| compound | space group | functional | formation energy per atom [eV/atom] | lab value |
|---|---|---|---|---|
| KFeMoO5 | Ima2 | r2SCAN+U | -1.86 | - |
| Bi4Rh6Sr | P-6m2, hexagonal | r²SCAN | -0.23 | - |
| LiGdSn | F-43m | PBE | -0.47 | - |
| MoNaCs2F6 | P-6m2, hexagonal | r²SCAN | -2.86 | - |
| Bi2AgLa | P4/nmm, tetragonal | r²SCAN | -0.68 | - |
| ErIr4B4 | P42/n | PBE | -0.54 | - |
| ZrCl3 | P63/m | r2SCAN+D4 | -2.04 | ZrCl3 (trigonal, P-3m1): formation enthalpy = -714.2 kJ/mol (298 K) |
| PdTl2Se2 | Pbam, orthorhombic | r2SCAN+rVV10 | -0.43 | - |
| NiNa3O3 | P-1, triclinic | r²SCAN | -1.38 | - |
| PdRb2H4 | P42/mnm, tetragonal | HSE06 | -0.35 | - |
| CsAl(CO3)2 | C2 | PBE | -1.91 | - |
| HfTi4In5 | P4/m | PBEsol | -0.21 | - |
| RbHg3 | P63/mmc | r²SCAN | -0.24 | - |
| RbTlTe | F-43m | r2SCAN+rVV10 | -0.68 | - |
| Ni5Fe2Si | P4/mmm, tetragonal | r²SCAN | -0.24 | - |
| Ba2CuNbO6 | R-3m | r²SCAN | -2.52 | - |
| KLiF2 | I-42d | r²SCAN | -3.00 | - |
| InAuO2 | R-3m, rhombohedral | r2SCAN+rVV10 | -1.20 | - |
| YScMn4 | F-43m | r²SCAN | -0.10 | - |
| tolovkite (IrSbS) | P213, cubic | PBE | -0.47 | - |
| AgI2O6 | P21/c, monoclinic | r2SCAN+rVV10 | -0.24 | - |
| NaCaGaH6 | F-43m | r²SCAN | -0.21 | - |
| NbMg2La3O9 | P-3m1, trigonal | r²SCAN | -3.33 | - |
| SbSiSe3 | R-3, rhombohedral | rev-vdW-DF2 | -0.32 | - |